Formula; Space group; System; Functional; Remark; Result; observed
zincblende CaS; -; -; r2SCAN; -; "density 1.93 g/cm³; cohesive energy 4.66 eV/atom"; "CaS (Fm-3m): cohesive energy 222 kcal/mol; CaS (cubic, Fm-3m): density 2.59 g/cm³ (298 K)"
Pt1 Ta1; Pmma, no. 51; -; r2SCAN; -; "spin polarisation of the current, negative for the minority spin 0.00 %; lowest plasma frequency of any direction 3.66 eV; highest plasma frequency of any direction 6.71 eV; resistivity times mean free path 12.2 10⁻¹⁶ Ω m²; resistivity times mean free path, along the best axis 7.3 10⁻¹⁶ Ω m²; resistivity times mean free path, along the worst axis 21.7 10⁻¹⁶ Ω m²"; -
monoclinic Pt3Si; -; -; r2SCAN; -; "shear modulus 63 GPa; Young's modulus 173 GPa"; -
Ag2CdSiS4; Pc; -; r2SCAN; -; "density 4.51 g/cm³; energy above competing phases -16 meV/atom; cohesive energy 3.49 eV/atom"; -
TiVInC; P-3m1; -; r2SCAN; the magnetic order is undecided; net moment 0.1 μB/atom; -
Cd1 Cs6 Hg4; P6_3mc, no. 186; -; r²SCAN+rVV10; -; "density 5.08 g/cm³; energy above competing phases 26 meV/atom; cohesive energy 0.98 eV/atom; states at Fermi level 0.53 per eV per atom"; -
Mn1 S4 Ta2; P-3m1, no. 164; -; Meep, on r²SCAN+rVV10; -; "wire-grid extinction ratio at 365 nm 26.9 dB; wire-grid transmittance at 365 nm 66 %"; -
Ag3 Cs2 P2 Rb1; R-3m, no. 166; -; strained cells' stresses (r²SCAN+rVV10); -; longitudinal modulus, as AMSET was given it 35 GPa; -
Ruddlesden–Popper Sr3Ti2O7; I4/mmm, no. 139; -; a fit to the RPA's screening (on r²SCAN's bands); -; inverse range of the screening 1.41 Å⁻¹; -
Nd6 O12 Ta1; P-1, no. 2; -; r2SCAN; -; volume 15 Å³/atom; -
Ag2 O3 Si1; Cmc2_1, no. 36; -; r2SCAN; -; energy of formation -1.5 eV/atom; -
Br6 Cs2 Na1 Sb1; Fm-3m, no. 225; -; r²SCAN+rVV10; -; "shear modulus 11 GPa; Young's modulus 28 GPa"; -
Hf1 In2 S3; P2_1/m, no. 11; -; HSE06 with spin-orbit coupling; -; "inversion energy by HSE06 (negative if inverted) 0.91 eV; band gap by HSE06 with spin-orbit coupling 0.23 eV; topological band gap by HSE06 0.00 eV"; -
In1 Ni2 Tb2; Cmmm, no. 65; -; r2SCAN; -; "shear modulus 38 GPa; Young's modulus 99 GPa"; -
Ca1 Ga1 Pt1; Pnma, no. 62; -; r2SCAN; -; net moment 0.0 μB/atom; -
SmPd2Ge; Pnma; (211) surface; r2SCAN; -; work function 3.9 eV; -
Co1 Mn8; I4/mmm, no. 139; (100) surface; r2SCAN; -; surface energy 1.6 J/m2; -
simmonsite (Na2LiAlF6); -; -; the Bethe-Salpeter equation for an X-ray absorption spectrum (on r²SCAN's bands); at one of F's 3 sites; cross-section at the first peak of the F K edge by the Bethe-Salpeter equation 1.35 Mb; -
Ca2BeN2; P21/c; (100) surface; r2SCAN; -; surface energy 0.9 J/m2; -
Cu2 K1 Sr1 Te4; I4mm, no. 107; (116) surface; r²SCAN+rVV10; -; surface energy 0.5 J/m2; -
Fe3Co4Al; P4/mmm; (001) surface; r2SCAN; -; surface energy 2.8 J/m2; -
Ca3 O7 Ti2; Cmc2_1, no. 36; -; HSEsol; -; energy of formation -3.3 eV/atom; formation enthalpy -3950.5 kJ/mol (298 K)
Hg1 I4 Na2; I-42m, no. 121; -; r²SCAN+rVV10; -; energy of formation -0.9 eV/atom; -
Ag1 Sb1 Te1; Pnma, no. 62; (100) surface; r2SCAN; -; surface energy 0.2 J/m2; -
Ba2 Pd2 Sn1; Immm, no. 71; spin polarization neglected; r2SCAN; -; "density 7.15 g/cm³; cohesive energy 3.80 eV/atom; states at Fermi level 0.547 per eV per atom"; -
Ag1 Ga1 Hg2 S4; Pmn2_1, no. 31; -; r²SCAN+rVV10; -; volume 23 Å³/atom; -
Bi2 O4 Sr1; C2/m, no. 12; -; r²SCAN+rVV10 with the gap of HSE06, with independent particles; -; "film's extinction coefficient k at 193 nm 1.18; film's refractive index n at 193 nm 2.19"; -
Li6 O7 Si2; P-42_1m, no. 113; -; HSE06; -; computed least direct gap 6.90 eV; -
Bi3 Cu1 Ti5; P6_3/mcm, no. 193; (11-20) surface; r2SCAN; -; surface energy 1.2 J/m2; -
LaMn2P2; I4/mmm; (103) surface; r2SCAN; -; work function 3.0 eV; -
Ge1 S4 Si1; I-4, no. 82; -; ensemble Monte Carlo (on r²SCAN's valleys corrected by HSE06); -; drift velocity of electrons at 100 kV/cm 0.52 10⁷ cm/s; -
Mg1 O1; F-43m, no. 216; -; HSE06; -; computed band gap 5.3 eV; Mg1 O1 (rock salt, Fm-3m): band gap 7.7 eV